{"formula": "Ga-site-doped GaP (F-43m) with 7.7×10²⁰ Sc atoms per cm³ (3.12% of that sublattice)", "case": "neutral dopants in a periodic supercell, undoped r2SCAN lattice parameters, without SOC", "xc": "HSE06 on r2SCAN geometries", "remark": "not checked against measurements", "⟨E⟩ − E_VBM of the lowest Sc d conduction-band level [eV]": 2.47, "lowest Sc d level in the CB, bottom relative to E_VBM [eV]": 2.47, "upper edge of the lowest Sc d-derived band in the conduction band, above the VBM [eV]": 2.47, "occupancy of the lowest-energy Sc d-like state in the CB [%]": 0.0, "Sc weight of the lowest Sc d level in the conduction band [%]": 32}